Rh2Co4Ni (space group Imm2), (100) surface, 6.5 Å thick by PBE -> net magnetic moment 1.3 μB/atom
Li4AlGa3O8 (space group C2) by LDA (remark: doubtful: it includes the strain energy of another functional's geometry) -> formation energy -2.4 eV/atom
LaMnRuSi2 (space group I-4m2), (100) surface, 8.1 Å film by PET-OMat-S (machine-learned potential) -> surface energy 1.7 J/m2
RuAl2 (space group I4/mmm), neutral antisite ruthenium on the aluminum sublattice, 27-site supercell, μ_Al at the Al-rich limit by MACE-MPA-0+D3(BJ) (machine-learned potential) -> formation energy 3.9 eV
InGaAl2Sb4 (space group R3m), (11-20) surface, 6.6 Å thick by PET-MAD-S 1.6 (machine-learned potential) -> surface energy 0.6 J/m2
In, (111) film, about 9 Å thick by r2SCAN (remark: doubtful) -> density of states at the Fermi level 0.321 states/eV per atom
VGeSn (space group Fdd2), (010) surface, 9.0 Å thick by r2SCAN (remark: doubtful: it includes the strain energy of another functional's geometry) -> surface energy 0.8 J/m2
SnGe3 (space group P3m1), neutral germanium monovacancy (next to 4 Ge), 36 atoms/cell by PBE -> density of states within about 0.4 eV of the Fermi level 0.218 states/eV per atom
HgZnSeTe (space group P3m1) by HSEsol -> calculated widest gap near the Fermi level 0.583 eV, calculated gap between filled and empty levels 0.583 eV
KLaTi2O6 (space group Amm2), substitutional bismuth on the lanthanum site, 1 out of 4 by PBEsol (remark: doubtful: the cells may differ in a second way, such as a distortion that only some of them made, so their differences needn't come from the stated change) -> lattice constant a 7.778 Å, lattice constant b 5.516 Å, lattice constant c 5.547 Å, mean distance from the doped site to its 12 nearest neighbours 2.732 Å, change in volume per atom 1.079 %
YScInN3 (space group Imm2) by PBE -> calculated band gap 1.2 eV
HfTi4Se10 (space group P-3m1) by rev-vdW-DF2 -> density of states within about 0.4 eV of the Fermi level 0.281 states/eV per atom